DFT results

With PET-MAD-S 1.6 (machine-learned potential), we obtain for AlAgYLa (P4mm, #99) a Voigt–Reuss–Hill shear modulus of 23.89 GPa, a modulus of elasticity (Hill average) of 62.49 GPa, a c11 of 67.46 GPa, a c12 of 40.93 GPa, a c13 of 47.60 GPa and a c33 of 88.36 GPa.

With PET-OMAD-S (machine-learned potential), we obtain for ordered HgS0.25Se0.5Te0.25 (Pmm2, #25) a Voigt–Reuss–Hill shear modulus of 12.78 GPa, a modulus of elasticity (Hill average) of 35.22 GPa, a polycrystalline Poisson's ratio ν (Hill average) of 0.377, a longitudinal wave speed cL in a polycrystal of 2.856 km s⁻¹, a speed of sound (shear waves, polycrystal) of 1.268 km s⁻¹ and a Debye temperature ΘD from the average sound velocity of 138.3 K.

Calculations on In4ZnAs4Se (R3m, #160) with PET-MAD-S 1.6 (machine-learned potential) yield a Voigt–Reuss–Hill shear modulus of 24.10 GPa, a modulus of elasticity (Hill average) of 63.08 GPa, a c11 of 92.46 GPa, a c12 of 39.07 GPa, a c13 of 32.54 GPa and a c33 of 100.8 GPa.

With PET-OMat-S (machine-learned potential), we obtain for Sc4Tb (Fmmm, #69) a Voigt–Reuss–Hill shear modulus of 20.93 GPa, a modulus of elasticity (Hill average) of 54.61 GPa, a maximum zone-centre vibrational frequency of the computational cell of 191.9 cm^-1, a polycrystalline Poisson's ratio ν (Hill average) of 0.304, a longitudinal wave speed cL in a polycrystal of 4.149 km s⁻¹ and a speed of sound (shear waves, polycrystal) of 2.200 km s⁻¹.

Calculations on TiSi4C5 (P3m1, #156) with SevenNet-0 (machine-learned potential) yield a Voigt–Reuss–Hill shear modulus of 89.86 GPa, a modulus of elasticity (Hill average) of 235.0 GPa, a c11 of 353.8 GPa, a c12 of 143.4 GPa, a c13 of 115.8 GPa and a c33 of 376.1 GPa.

Calculations on ZnCd3SeTe3 (Pmm2) with PET-MAD-S 1.6 (machine-learned potential) yield a Voigt–Reuss–Hill shear modulus of 15.55 GPa, a modulus of elasticity (Hill average) of 41.52 GPa, a polycrystalline Poisson's ratio ν (Hill average) of 0.335, a longitudinal wave speed cL in a polycrystal of 3.332 km s⁻¹, a speed of sound (shear waves, polycrystal) of 1.660 km s⁻¹ and a Debye temperature ΘD from the average sound velocity of 175.1 K.

With MACE-MPA-0 (machine-learned potential), we obtain for SnPb3S2Se2 (R-3m, #166) a Voigt–Reuss–Hill shear modulus of 22.34 GPa, a modulus of elasticity (Hill average) of 57.84 GPa, a c11 of 75.98 GPa, a c12 of 28.17 GPa, a c13 of 37.72 GPa and a c33 of 63.03 GPa.

Calculations on Hg3STe2 (P3m1, #156) with DFT-PBEsol yield a Voigt–Reuss–Hill shear modulus of 13.45 GPa, a modulus of elasticity (Hill average) of 36.72 GPa, a c11 of 67.21 GPa, a c12 of 34.80 GPa, a c13 of 31.86 GPa and a c33 of 76.22 GPa.